First-principles data

| crystal | space group | case | theory | remark | result |
|---|---|---|---|---|---|
| HfPt4S10 | C2/m | - | rVV10 | - | cell volume per atom 20 Å³/atom |
| Tl₂MgCaBrCl₅ | P1, triclinic | P = 4 GPa | r²SCAN | - | calculated minimum vertical band gap 4.047 eV |
| AlGaN₂ | Pmn2₁, orthorhombic | under biaxial strain of -3% in the (001) plane | HSE06 | - | calculated bandgap 4.4 eV |
| Al4CN2O | I-42m | - | PBEsol+D3(BJ) | - | calculated bandgap 1.9 eV |
| aluminum vanadate (AlVO₄) | F4̄3m, cubic | - | PBE0-1/3 | - | calculated minimum vertical band gap 6.925 eV |
| BiGaCl₆ | P312, trigonal | - | HSE06+D3 | - | theoretical density 3.555 g/cm³; ⟨d_NN⟩ 2.422 angstrom; a-axis length 6.571 angstrom; cell length c 6.138 angstrom; mean bond length between the Ga site and its 6 nearest neighbours 2.381 angstrom |
| Y2ZnAl | Fm-3m | - | vdW-DF-cx | - | cell volume per atom 22 Å³/atom |
| BiSeO | I4/mmm, tetragonal | P = 2 GPa | PBEsol | - | cell volume per atom 20 Å³/atom |
| strontium metavanadate (SrV₂O₆) | C2/m, monoclinic | under biaxial strain of +1.6% in the (010) plane | r²SCAN | without LO-TO splitting | top zone-centre optical mode 942 cm^-1 |
| Ru₂LaSiAs | I4mm, tetragonal | under biaxial strain of -1% in the (001) plane | r²SCAN | - | N(E) within ~0.2 eV of E_F 0.442 states/eV per atom; energy relative to the unstrained structure 3.645 meV atom⁻¹; direction-averaged in-plane stress σ_ip (positive for tension) -3.145 GPa |
| KCaSb | P4/nmm | - | r²SCAN | - | CBM effective mass 0.70 m₀ |
| MoYC₂ | P6₃/mmc, hexagonal | - | r²SCAN | - | theoretical density 6.935 g/cm³; ⟨d_NN⟩ 2.260 angstrom; a-axis length 3.254 angstrom; cell length c 10.90 angstrom; mean bond length between the Y site and its 6 nearest neighbours 2.467 angstrom |